Simulation summary

With r2SCAN+rVV10, we obtain for Tl5YS4 in P2/m, monoclinic a bulk modulus of 32 GPa.
With r2SCAN+rVV10, we obtain for AgPbCl3 in R3c, rhombohedral a bulk modulus of 30 GPa.
With r2SCAN+rVV10, we obtain for KAl(CO3)2 in R-3c, rhombohedral a bulk modulus of 73 GPa.
With r2SCAN, we obtain for Eu2H3Cl in P-3m1 a bulk modulus of 44 GPa.